DFT results

DFT (r2SCAN) run on cubic InSc2S4 [Fd-3m] finished: volume per atom = 22.6 Å³ per atom
r2SCAN+rVV10 run on NdNb2O6F [Imma] finished: volume per atom = 14.2 Å³ per atom
DFT (r2SCAN) run on hexagonal V2TiB6 [P6/mmm] finished: volume per atom = 8.0 Å³ per atom
DFT-PBEsol run on Hg3BeS4 [I-42m] finished: volume per atom = 21.9 Å³ per atom
r2SCAN+rVV10 run on Sc2BiSe [R-3m] finished: volume per atom = 23.2 Å³ per atom
hybrid DFT (HSE06) run on cubic Zn27O26S [F-43m] finished: volume per atom = 12.2 Å³ per atom
DFT (r2SCAN) run on Ag7Al3 [Pmmn] finished: volume per atom = 16.5 Å³ per atom
r2SCAN+rVV10 run on Sr8As5Te [I-4] finished: volume per atom = 30.6 Å³ per atom